Computed values

CCSD(T)//ωB97X-D3(BJ) predicts that the gas-phase dissociative electron attachment e⁻ + NHSiMe3 → SiMe3 + NH⁻ (parent molecule: trimethylsilylaminyl radical) (remark: not checked against measurements) has a thermochemical threshold energy at 0 K of 3.59 eV. PBE0-D3(BJ)//ωB97X-D3(BJ) gives the gas-phase electron-impact dissociative ionization CF3CF2CHF2 + e⁻ → F⁺ + CHF2CFCF3 + 2e⁻ (parent molecule: 1,1,1,2,2,3,3-heptafluoropropane) a thermochemical threshold energy at 0 K of 22.21 eV. r2SCAN-D4//ωB97X-D3(BJ) gives dissociative electron attachment to gas-phase RuF5 yielding RuF4⁻ + F (remark: not checked against measurements) a thermochemical threshold energy at 0 K of -0.98 eV. CCSD(T)//ωB97X-D3(BJ) predicts that the dissociation of an isolated CrBr3 molecule into CrBr2 and Br⁻ upon capture of a free electron (remark: not checked against measurements; some of this molecule's thresholds have a large triples correction) has a thermochemical threshold energy at 0 K of -0.99 eV. r2SCAN-D4//ωB97X-D3(BJ) gives the gas-phase dissociative electron attachment e⁻ + SiI(OMe) → SiI + OCH3⁻ (remark: not checked against measurements) a thermochemical threshold energy at 0 K of 3.02 eV. B2GP-PLYP-D3(BJ)//ωB97X-D3(BJ) gives dissociative electron attachment to gas-phase SiClBrI yielding SiBrI⁻ + Cl (remark: not checked against measurements) a thermochemical threshold energy at 0 K of 1.32 eV. PBE0-D3(BJ)//ωB97X-D3(BJ) predicts that the gas-phase ion-pair formation e⁻ + SiF3(NMe2) → SiF3⁻ + NMe2⁺ + e⁻ (remark: not checked against measurements; a ground state's spin is unsure; the ion is taken intact, though it has a lower isomer) has a thermochemical threshold energy at 0 K of 10.71 eV. PBE0-D3(BJ)//ωB97X-D3(BJ) predicts that the gas-phase dissociative ionization e⁻ + SiCpMe3 → SiMe3 + Cp⁺ + 2 e⁻ (remark: not checked against measurements) has a thermochemical threshold energy at 0 K of 11.34 eV. PBE0-D3(BJ)//ωB97X-D3(BJ) predicts that the gas-phase dissociative electron attachment e⁻ + ZnEt(SMe) → ZnEt + SMe⁻ (remark: not checked against measurements) has a thermochemical threshold energy at 0 K of 1.55 eV. r2SCAN-D4//ωB97X-D3(BJ) predicts that F-atom loss on electron ionization of gaseous BF2I (products: BFI⁺ + F + 2 e⁻) (remark: not checked against measurements) has a thermochemical threshold energy at 0 K of 14.50 eV. B2GP-PLYP-D3(BJ)//ωB97X-D3(BJ) predicts that the gas-phase dissociative electron attachment e⁻ + In(OMe) → In⁻ + OCH3 (remark: not checked against measurements; an atom's spin-orbit lowering may be too small) has a thermochemical threshold energy at 0 K of 3.25 eV. CCSD(T)//ωB97X-D3(BJ) predicts that the gas-phase ion-pair formation e⁻ + HfCpH → HfCp⁺ + H⁻ + e⁻ (remark: not checked against measurements; a ground state's spin is unsure; a structure keeps a stray imaginary mode) has a thermochemical threshold energy at 0 K of 8.38 eV. CCSD(T)//ωB97X-D3(BJ) gives the gas-phase dissociative electron attachment e⁻ + AlCl3(AsH3) → AlCl3⁻ + AsH3 (remark: not checked against measurements) a thermochemical threshold energy at 0 K of -0.72 eV. r2SCAN-D4//ωB97X-D3(BJ) gives the gas-phase dissociative electron attachment e⁻ + MgH(OiPr) → MgH + OiPr⁻ (remark: not checked against measurements) a thermochemical threshold energy at 0 K of 2.28 eV. PBE0-D3(BJ)//ωB97X-D3(BJ) predicts that the gas-phase ion-pair formation e⁻ + Hf(OMe)2 → Hf(OMe)⁺ + OCH3⁻ + e⁻ (remark: not checked against measurements) has a thermochemical threshold energy at 0 K of 9.72 eV. PBE0-D3(BJ)//ωB97X-D3(BJ) predicts that the gas-phase electron-impact dissociative ionization TaOF + e⁻ → F⁺ + TaO + 2e⁻ (remark: not checked against measurements) has a thermochemical threshold energy at 0 K of 23.37 eV. CCSD(T)//ωB97X-D3(BJ) gives Cl-atom loss on electron ionization of gaseous LaFCl2 (products: LaFCl⁺ + Cl + 2 e⁻) (remark: not checked against measurements) a thermochemical threshold energy at 0 K of 11.08 eV. ωB97M-V//ωB97X-D3(BJ) gives the gas-phase dissociative electron attachment e⁻ + MoCl5 → MoCl4⁻ + Cl (remark: not checked against measurements) a thermochemical threshold energy at 0 K of -1.24 eV. r2SCAN-D4//ωB97X-D3(BJ) gives H-atom loss on electron ionization of gaseous InH2Br (products: InHBr⁺ + H + 2 e⁻) (remark: not checked against measurements) a thermochemical threshold energy at 0 K of 10.14 eV. PBE0-D3(BJ)//ωB97X-D3(BJ) gives the gas-phase dissociative ionization e⁻ + SeCl(OEt) → Se(OEt)⁺ + Cl + 2 e⁻ (remark: not checked against measurements) a thermochemical threshold energy at 0 K of 11.18 eV. PBE0-D3(BJ)//ωB97X-D3(BJ) predicts that the fragmentation of an isolated BBr2(SH) molecule into BBr2⁻ and SH upon electron attachment (remark: not checked against measurements) has a thermochemical threshold energy at 0 K of 2.95 eV. ωB97M-V//ωB97X-D3(BJ) predicts that the gas-phase dissociative ionization e⁻ + AsH2(SH) → AsH2 + SH⁺ + 2 e⁻ (remark: not checked against measurements) has a thermochemical threshold energy at 0 K of 12.93 eV. B2GP-PLYP-D3(BJ)//ωB97X-D3(BJ) gives the gas-phase dissociative electron attachment e⁻ + TiCp(OMe)2 → Ti(OMe)2⁻ + Cp (remark: not checked against measurements; spin-contaminated) a thermochemical threshold energy at 0 K of 3.70 eV. B2GP-PLYP-D3(BJ)//ωB97X-D3(BJ) predicts that the gas-phase dissociative ionization e⁻ + TaF5(NCMe) → TaF4(NCMe) + F⁺ + 2 e⁻ (NCMe: acetonitrile) (remark: not checked against measurements) has a thermochemical threshold energy at 0 K of 23.65 eV.